Computed values

Calculations on diffusion of silver atoms along the Σ9 coincidence-site-lattice symmetric tilt boundary (221)[11̄0] in fcc copper with r2SCAN meta-GGA (remark: this method missed its lab check; may depend on the cell's width) yield an E_m of the substitutional Ag–Cu vacancy pair along [11̄0] of 0.72 eV.